DFT-r2SCAN predicts that Cu2ScO4 in C2/c has an energy of formation of -1.82 eV/atom.